Computed values

ordered Cd0.5Mg0.5Al1.5Ga0.5O4 (R3m, no. 160) / SevenNet-0 (machine-learned potential) / enthalpy of formation: -2.5 eV atom⁻¹
BiSbSeTe2 (P2_1/m, no. 11) / MACE-MPA-0+D3(BJ) (machine-learned potential) / enthalpy of formation: -0.2 eV atom⁻¹
Mg2STe (P3m1) / r2SCAN meta-GGA (remark: doubtful: it includes the strain energy of another functional's geometry) / enthalpy of formation: -1.3 eV atom⁻¹
ordered BiSbS0.5TeSe1.5 (Pm, no. 6) / r2SCAN+D4 (remark: doubtful: it includes the strain energy of another functional's geometry) / enthalpy of formation: -0.3 eV atom⁻¹
Cr2AsPS8, two-dimensional (2D) nanosheet / DFT (PBEsol) / enthalpy of formation: -0.4 eV atom⁻¹
PbSi2Ge3 (Pmn21) / SCAN (remark: doubtful: it includes the strain energy of another functional's geometry) / enthalpy of formation: 0.2 eV atom⁻¹
4Hb-TaSe2 (P6_3/mmc, no. 194), two-dimensional (2D) nanosheet, 1 layer / optB86b-vdW (remark: doubtful: it includes the strain energy of another functional's geometry) / enthalpy of formation: -0.7 eV atom⁻¹
ordered ScTa0.5Nb0.5O4 (Cmmm, no. 65) / MACE-MPA-0 (machine-learned potential) / enthalpy of formation: -3.2 eV atom⁻¹